crystal  space group  case  method  result
Co3Ir  P4/mmm, #123  -  DFT-PBEsol  V/N 11.4 Å^3/atom
HfNb2C2Si  P3m1  -  MACE-MPA-0 (machine-learned potential)  G_VRH 84.94 GPa; Young's modulus (Voigt–Reuss–Hill average) 222.6 GPa; C11 336.6 GPa; C12 128.0 GPa; C13 142.8 GPa; C33 267.5 GPa
TaSiC2  P3m1, #156  P3m1-ordered, unlike-pair fraction 25%  PET-OMAD-S (machine-learned potential)  V/N 12.2 Å^3/atom
Cu3SbSe4  R3m, #160  -  DFT-PBE  near-Fermi-level density of states (DOS, window half-width ≈ 0.2 eV) 0.599 states/eV per atom